DFT results

DFT-PBEsol predicts that rhombohedral Nb2VWC3 (R3m, #160) has a density of states within about 0.2 eV of the Fermi energy of 0.337 states/eV per atom.